At the r2SCAN + transition-state theory level, oxygen vacancy (V_O) in low-density amorphous InGaZnO₄ (ρ = 5.53 g/cm³) (168-atom sample no. 6) (remark: a learned potential made the glass; not checked against measurements) shows a log10 defect diffusivity (cm²/s), 100 °C, EF at conduction band minimum, trapping at q = 0 of -17.6, a log10 defect diffusivity (cm²/s), 200 °C, EF at conduction band minimum, trapping at q = 0 of -14.2, a log10 defect diffusivity (cm²/s), 300 °C, EF at conduction band minimum, trapping at q = 0 of -12.0 and a log10 defect diffusivity (cm²/s), 400 °C, EF at conduction band minimum, trapping at q = 0 of -10.5.